Crystal	Symmetry	System	Method	Remark	Result
C₆H₄BrPO₂	P1	pressure: 2 GPa	HSE06+D3	-	calculated smallest direct gap 3.813 eV
PtLi₇	Fm3̄m	-	MACE-MPA-0 (machine-learned potential)	-	atomic volume 15.9 Å³ per atom
Pd8CoCuIn6	I4/mmm	-	r2SCAN meta-GGA	-	theoretical density 10.49 g/cm3; average nearest-neighbour interatomic distance 2.757 Å; a-axis length 4.579 Å; unit-cell parameter c 25.11 Å; Co-site bond length averaged over the 14 nearest neighbours 2.874 Å
RbAgC₂	P4₂/mmc	lattice fixed to that of CsAgC₂	HSE12s	-	strong-absorption onset (α = 10 μm⁻¹) 4.132 eV; power reflection coefficient at 589 nm 7.938 %; real part of the complex refractive index at 589 nm 1.784; 589 nm extinction coefficient 0.000; real part of the complex refractive index at 193 nm 1.393; 193 nm extinction coefficient 0.670
Fe2MnNi4	Imm2	-	PET-OMat-S (machine-learned potential)	-	incompressibility 140 GPa
Cd₄MgS₄Te	Imm2	-	r2SCAN meta-GGA	-	calculated smallest direct gap 1.172 eV
CaSnN2	P4/nmm	-	AM05	doubtful: it includes the strain energy of another functional's geometry	ΔHf -0.39 eV/atom
TiIn₂AlO₆	R3	-	PBEsol+DMFT	-	largest lasting magnetic moment of any d shell in the paramagnetic regime 0.960 Bohr magnetons; maximum short-time (τ = 0) d-shell moment 1.335 Bohr magnetons